According to SevenNet-0 (machine-learned potential), Zn4Pd5Zr (space group P4/mmm) (remark: doubtful: it relaxed to a cell whose proportions differ from the given one's by over 8%) has an average volume per atom of 15.4 Å3/atom.

At the r²SCAN level, Al3Ga2O8 (space group C2/m) shows an average volume per atom of 9.7 Å3/atom.

At the GGA-PBEsol level, RbK3Na2Li2Te4 (space group Fmm2) shows an average volume per atom of 32.5 Å3/atom.

According to PET-MAD-S 1.6 (machine-learned potential), In3Se3S (space group R-3m) has an average volume per atom of 26.8 Å3/atom.

According to r²SCAN, Ag2V2TiS6 (space group C2/m) has an average volume per atom of 19.6 Å3/atom.

According to r²SCAN, Rh4Ti4AsP3 (space group P-43m) has an average volume per atom of 15.9 Å3/atom.

According to GGA-PBEsol, AgZnPd10 (space group C2/m) has an average volume per atom of 14.6 Å3/atom.

At the PET-OMat-S (machine-learned potential) level, ZnHgMg2SeS3 (space group Cm) shows an average volume per atom of 24.1 Å3/atom.

According to r²SCAN, Sn4NiLa2 (space group Amm2) has an average volume per atom of 26.4 Å3/atom.

According to PET-MAD-S 1.6 (machine-learned potential), MoScC2 (space group P6_3/mmc) has an average volume per atom of 11.1 Å3/atom.

At the PET-OMat-S (machine-learned potential) level, ZnPrSbO (space group P4/nmm) shows an average volume per atom of 21.3 Å3/atom.

According to r²SCAN, GaBiO3 (space group Pcca) has an average volume per atom of 14.0 Å3/atom.

According to r²SCAN, GaInNi12Mn2 (space group I4/mmm) has an average volume per atom of 11.6 Å3/atom.

According to MACE-MPA-0 (machine-learned potential), Bi6Sn3SbAs2 (space group C2/m) has an average volume per atom of 30.4 Å3/atom.

According to MACE-MPA-0 (machine-learned potential), Bi2MnZr3Sc3 (space group P-62m) has an average volume per atom of 23.1 Å3/atom.

At the r²SCAN level, Al2CuAg2 (space group R3m) shows an average volume per atom of 15.5 Å3/atom.